DFT results

bilayer of MoSSe (S-Mo-Se from the bottom) on MoSSe (Se-Mo-S from the bottom) midway between AbA BcB and AbA CaC stacking, site letters run upward, cations lowercase and anions uppercase, doped between two symmetric gate electrodes, Fermi statistics at 300 K, nuclei fixed by DFT-LDA (remark: not checked against measurements) -> electronic free-energy difference ΔF from the AbA BcB configuration at 3×10¹³ holes/cm² 23.52 meV per unit cell, electronic free-energy difference ΔF from the AbA BcB configuration at 1×10¹³ holes/cm² 22.15 meV per unit cell, electronic free-energy difference ΔF from the AbA BcB configuration at 0.3×10¹³ holes/cm² 21.56 meV per unit cell, electronic free energy relative to AbA BcB stacking with no carriers 21.29 meV per unit cell, Fel − Fel(AbA BcB) at 0.3×10¹³ electrons per cm² 21.32 meV per unit cell, Fel − Fel(AbA BcB) at 1×10¹³ electrons per cm² 21.37 meV per unit cell
parallel bilayer of MoSe2 on WSe2 midway between AbA BcB and AbA CaC stacking, planes listed from the bottom, A/B/C for anions, layers strained to share one in-plane unit cell, doped via symmetric top and back gates, Fermi-Dirac smearing of 300 K, atomic coordinates frozen by rev-vdW-DF2 with spin-orbit coupling (remark: not checked against measurements) -> electronic free-energy difference ΔF from the AbA BcB configuration at 3×10¹³ holes/cm² 17.42 meV per unit cell, electronic free-energy difference ΔF from the AbA BcB configuration at 1×10¹³ holes/cm² 17.38 meV per unit cell, electronic free-energy difference ΔF from the AbA BcB configuration at 0.3×10¹³ holes/cm² 17.54 meV per unit cell, electronic free energy relative to AbA BcB stacking with no carriers 17.63 meV per unit cell, Fel − Fel(AbA BcB) at 0.3×10¹³ electrons per cm² 17.61 meV per unit cell, Fel − Fel(AbA BcB) at 1×10¹³ electrons per cm² 17.54 meV per unit cell